First-principles data

NH adsorbed on bare Ir(111) (coverage 0.98 per nm², intact) was studied in RPBE, where its shortest adsorbate–surface N–Ir distance equals 2.02 angstrom.